Calculated properties

At the rev-vdW-DF2 on r²SCAN+rVV10 geometries level, one He atom in amorphous Si4O5N2 (at one cell's lowest site, centred 2.82 Å from the nearest atom of the undisturbed glass, closest contact He to O 2.83 Å) (remark: not checked against measurements; a learned potential made the glass) shows an incorporation energy relative to the isolated gas species (negative if bound) of -0.03 eV. According to optB86b-vdW on r²SCAN geometries, a hafnium-for-nickel substitution (Hf_Ni) in cubic AlNi (space group Pm-3m, #221) (remark: not checked against measurements) has a dissolution energy of Hf with elemental bulk Hf and Ni as reference states of 2.73 eV. At the r²SCAN level, an added B atom in a-W2N (starting positions at the largest voids, after relaxation, mean over sites) (remark: not checked against measurements; a learned potential made the glass; the glass settled further at some sites) shows a heat of solution relative to bulk B of 0.20 eV. According to RPBE on r²SCAN geometries, an added Pt atom in a-Ti42C17N41 (starting positions at the largest voids, after relaxation, mean over sites) (remark: not checked against measurements; a learned potential made the glass; the glass settled further at some sites) has a heat of solution relative to bulk Pt of 0.63 eV. According to r²SCAN, an aluminum-for-tantalum substitution (Al_Ta) in hexagonal TaB2 (space group P6/mmm, #191) (remark: not checked against measurements; the ideal crystal is unstable in this method) has a dissolution energy of Al with elemental bulk Al and Ta as reference states of 2.09 eV. According to PBE0-D3(BJ) on r²SCAN+rVV10 geometries, one Ar atom in a-SiO2 with OH:Si = 1:6 (Si36O75H6 cell) (lowest-energy interstitial site of one cell, centre 3.01 Å from the nearest pristine host atom, shortest contact with the host Ar···O 3.11 Å) (remark: not checked against measurements; the glass is a bond-switching model) has an incorporation energy relative to the isolated gas species (negative if bound) of -0.18 eV. According to optB86b-vdW on r²SCAN geometries, a ruthenium-for-nitrogen substitution (Ru_N) in trigonal Nb2N (space group P-31m, #162) (lowest of the nonequivalent sites, elemental-reference or zero-vacancy-energy bounds for the rich limits, equilibrium with other compounds disregarded) (remark: not checked against measurements) has a heat of solution of bulk ruthenium at the Nb-rich limit of 3.92 eV and a heat of solution of bulk ruthenium at the N-rich limit of 7.07 eV. At the PBE0-D3(BJ) on r²SCAN+rVV10 geometries level, one H2 molecule in a-MgSiO3 (lowest-energy interstitial site of one cell, centre 2.43 Å from the nearest pristine host atom, shortest contact with the host H···O 2.19 Å) (remark: not checked against measurements; a learned potential made the glass) shows an incorporation energy relative to the isolated gas species (negative if bound) of -0.18 eV. At the r²SCAN level, an added Ti atom in a-Ta50N32O18 (starting positions at the largest voids, after relaxation, mean over sites) (remark: not checked against measurements; a learned potential made the glass; the glass settled further at some sites) shows a heat of solution relative to bulk Ti of -1.46 eV. At the RPBE on r²SCAN geometries level, a nickel-for-aluminum substitution (Ni_Al) in tetragonal AlTiN2 (space group I41/amd, #141) (ordered alloy) (remark: not checked against measurements) shows a dissolution energy of Ni with elemental bulk Ni and Al as reference states of 2.80 eV. According to optB86b-vdW on r²SCAN geometries, an aluminum-for-titanium substitution (Al_Ti) in tetragonal Ti2N (space group P42/mnm, #136) (chemical potentials bounded by the elemental phases or spontaneous vacancy formation, competing compounds not considered) (remark: not checked against measurements) has a heat of solution of bulk aluminum at the Ti-rich limit of 1.85 eV and a heat of solution of bulk aluminum at the N-rich limit of -0.32 eV. At the r²SCAN level, a silicon-for-nitrogen substitution (Si_N) in tetragonal Mo2N (space group I41/amd, #141) (remark: not checked against measurements; the host's order may not be its lowest; the perfect host can distort, which makes this less sure) shows a heat of solution of silicon (references: bulk Si, N2) of 4.02 eV. At the rev-vdW-DF2 on r²SCAN+rVV10 geometries level, one Xe atom in a-SiO2 (lowest-energy interstitial site of one cell, centre 3.23 Å from the nearest pristine host atom, shortest contact with the host Xe···O 3.31 Å) (remark: not checked against measurements; a learned potential made the glass) shows an incorporation energy relative to the isolated gas species (negative if bound) of -0.22 eV. According to r²SCAN, an extra magnesium atom in CH2-bridged organosilicate glass (SiCOH) with a CH2 bridge fraction of 0.25 (charge q = +1, E_F − E_VBM = E_g/2, mean of the per-cell minimum-energy sites) (remark: not checked against measurements; the glass is a bond-switching model) has a heat of solution relative to bulk Mg of 1.23 eV and a solution energy relative to a free Mg atom of -0.48 eV. According to r²SCAN+rVV10 on rescaled r²SCAN geometries, vacancy-trapped chlorine in cubic Pt (space group Fm-3m, #225) (Cl coordination: 9 Pt, incl. E_f(vacancy), Cl source: Cl2 gas) (remark: not checked against measurements; run without spin, though r2SCAN would give the crystal moments) has a dissolution energy neglecting zero-point vibrations of 2.50 eV and a ZPE-corrected solution energy (ZPE from r2SCAN) of 2.52 eV. According to r²SCAN, one F atom captured by the C monovacancy in cubic TaC (space group Fm-3m, #225) (F coordinated by 6 Ta and 12 C, vacancy formation energy included, F from HF releasing H2, removed C referenced to elemental C) (remark: not checked against measurements) has a dissolution energy neglecting zero-point vibrations of 1.14 eV and a heat of solution with zero-point correction of 1.05 eV. According to PBE0-D3(BJ) on r²SCAN+rVV10 geometries, one He atom in a-HfAl2O5 (lowest-energy interstitial site of one cell, centre 2.28 Å from the nearest pristine host atom, shortest contact with the host He···O 2.36 Å) (remark: not checked against measurements; a learned potential made the glass) has an incorporation energy relative to the isolated gas species (negative if bound) of 0.28 eV. According to r²SCAN+rVV10, one Ar atom in a-C:H with 36 at.% H (modeled as C96H54) (lowest-energy interstitial site of one cell, centre 2.64 Å from the nearest pristine host atom, shortest contact with the host Ar···H 2.68 Å) (remark: not checked against measurements; the glass is a bond-switching model) has an incorporation energy relative to the isolated gas species (negative if bound) of -0.28 eV and an E_sol(with ZPE) − E_sol(without ZPE) of 0.01 eV. At the r²SCAN level, a silver-for-aluminum substitution (Ag_Al) in tetragonal Al3Ti (space group I4/mmm, #139) (lowest of the nonequivalent sites, elemental-reference or zero-vacancy-energy bounds for the rich limits, equilibrium with other compounds disregarded) (remark: not checked against measurements) shows a heat of solution of bulk silver at the Ti-rich limit of 0.58 eV and a heat of solution of bulk silver at the Al-rich limit of 1.16 eV. At the PBE0-D3(BJ) on r²SCAN+rVV10 geometries level, one Ar atom in amorphous organosilicate dielectric (SiCOH) containing one -CH3 group per silicon atom (simulated as Si22C22O33H66) (lowest-energy interstitial site of one cell, centre 2.22 Å from the nearest pristine host atom, shortest contact with the host Ar···H 2.74 Å) (remark: not checked against measurements; the glass is a bond-switching model) shows an incorporation energy relative to the isolated gas species (negative if bound) of -0.11 eV. At the HSE06 on r²SCAN geometries level, an extra Tl atom in amorphous SiO2 (charge +3, Fermi level at mid-gap, mean over cells' lowest sites) (remark: not checked against measurements; a learned potential made the glass) shows a solution energy relative to a free Tl atom of 6.52 eV. At the r²SCAN+rVV10 level, one HF molecule in hydrogenated amorphous SiCN with 39 atomic percent hydrogen (simulated as Si36N22C28H54) (lowest-energy interstitial site of one cell, centre 2.25 Å from the nearest pristine host atom, shortest contact with the host H···N 1.53 Å) (remark: not checked against measurements; the glass is a bond-switching model; for the intact gas, which may also react with the glass) shows an incorporation energy relative to the isolated gas species (negative if bound) of -0.82 eV and an E_sol(with ZPE) − E_sol(without ZPE) of 0.06 eV. According to PBEsol on rescaled r²SCAN geometries, one Cl atom captured by the Al monovacancy in cubic AlCo (space group Pm-3m, #221) (Cl coordinated by 8 Co and 1 Al, vacancy formation energy included, Cl from HCl releasing H2, removed Al referenced to elemental Al) (remark: not checked against measurements; run without spin, though r2SCAN would give the crystal moments) has a dissolution energy neglecting zero-point vibrations of 5.46 eV and a ZPE-corrected solution energy (ZPE from r2SCAN) of 5.46 eV. According to HSE06 on r²SCAN geometries, an extra K atom in organosilicate glass (SiCOH) with one methyl group to three Si (charge +1, Fermi level at mid-gap, mean over cells' lowest sites) (remark: not checked against measurements; the glass is a bond-switching model) has a solution energy relative to a free K atom of -2.84 eV. According to PBEsol on rescaled r²SCAN geometries, one C atom captured by the Zr monovacancy in cubic ZrN (space group Fm-3m, #225) (C next to 1 N, host N displaced off the lattice sites, including the vacancy's formation, C taken from CH4 with release of H2, removed Zr referred to the pure element) (remark: not checked against measurements) has a dissolution energy neglecting zero-point vibrations of 7.85 eV and a ZPE-corrected solution energy (ZPE from r2SCAN) of 7.35 eV. According to HSE06 on r²SCAN geometries, an added Ge atom in a-Al2O3 (charge q = +3, E_F − E_VBM = E_g/2, mean of the per-cell minimum-energy sites) (remark: not checked against measurements; a learned potential made the glass) has a solution energy relative to a free Ge atom of -1.17 eV. According to PBEsol on r²SCAN geometries, a silicon-for-tantalum substitution (Si_Ta) in tetragonal Ta4N5 (space group I4/m, #87) (remark: not checked against measurements) has a dissolution energy of Si with elemental bulk Si and Ta as reference states of 2.61 eV. At the HSE06 on r²SCAN geometries level, an extra Cu atom in hydrogenated amorphous silicon carbonitride (SiCN:H) with 21% H (charge -1, Fermi level at mid-gap, mean over cells' lowest sites) (remark: not checked against measurements; the glass is a bond-switching model; the guest binds to a flaw of the glass in some cells; the glass settled further in some cells) shows a solution energy relative to a free Cu atom of -2.17 eV. According to DD-PBE0 on r²SCAN geometries, one additional Mo atom in an H-free amorphous SiOC network with 9% C (charge q = +1, E_F − E_VBM = E_g/2, mean of the per-cell minimum-energy sites) (remark: not checked against measurements; the glass is a bond-switching model) has a solution energy relative to a free Mo atom of -1.50 eV. At the RPBE on rescaled r²SCAN geometries level, B trapped at a vacancy in Ru (space group P63/mmc) (B next to 8 Ru, including the vacancy's formation, B taken from B2H6 with release of H2) (remark: not checked against measurements) shows a dissolution energy neglecting zero-point vibrations of 2.02 eV and a ZPE-corrected solution energy (ZPE from r2SCAN) of 1.64 eV. According to r²SCAN+rVV10 on rescaled r²SCAN geometries, an interstitial oxygen atom (O_i) in orthorhombic RhSi (space group Pnma, #62) (O at its most stable position, relative to O2 gas) (remark: not checked against measurements) has a dissolution energy neglecting zero-point vibrations of 0.19 eV and a ZPE-corrected solution energy (ZPE from r2SCAN) of 0.22 eV. At the r²SCAN+rVV10 on r²SCAN geometries level, a single In impurity atom in fluorosilicate glass (FSG) (SiOF) with 7% F (charge q = +3, E_F − E_VBM = E_g/2, mean of the per-cell minimum-energy sites) (remark: not checked against measurements; the glass is a bond-switching model) shows a heat of solution relative to bulk In of 7.04 eV and a solution energy relative to a free In atom of 4.39 eV.